{"compound": "MgGa5", "space_group": "C2/m, #12", "system": "(010) slab, thickness t = 8.0 Å", "method": "TASK", "work function [eV]": 3.99}
{"compound": "La2InBi5", "space_group": "Cmmm, #65", "system": "tin-for-indium substitution, on 1 of 4 sublattice sites", "method": "r²SCAN+SOC", "remark": "doubtful: it includes the strain energy of another functional's geometry", "substitution energy [eV]": 0.21}
{"compound": "Ca2LaYGa4Si3Ge", "space_group": "Cm", "method": "DFT-LDA", "density of states within about 0.4 eV of the Fermi level [states/eV per atom]": 0.355}
{"compound": "In3Te4", "space_group": "R-3m, #166", "system": "sulfur-for-tellurium substitution (3-fold site), on 1 of 16 sublattice sites", "method": "r²SCAN+D3(BJ)", "lattice constant a [Å]": 4.257, "lattice constant c [Å]": 40.68, "mean distance from the doped site to its 3 nearest neighbours [Å]": 2.588, "change in volume per atom [%]": -1.702}
{"compound": "CaCu3Sn4O12", "space_group": "Im-3, #204", "method": "OFR2", "largest spin moment on one atom [μB]": 0.602}
{"compound": "SrGa2B2O7", "space_group": "Cmcm, #63", "system": "neutral vacancy on the gallium sublattice, cell size N_atoms = 48", "method": "r2SCAN meta-GGA", "net spin moment of the cell [μB]": 3, "largest spin moment on one atom [μB]": 0.728}
{"compound": "CoAl3", "space_group": "P42/mnm, #136", "system": "(100) slab, thickness t = 9.3 Å", "method": "DFT-LDA", "computed band gap [eV]": 0.00}
{"compound": "YOs3B2", "space_group": "P6/mmm, #191", "system": "neutral vacancy on the yttrium sublattice, 36-atom supercell, elemental reference states", "method": "BEEF-vdW", "remark": "doubtful: it includes the strain energy of another functional's geometry", "defect formation energy [eV]": 4.34}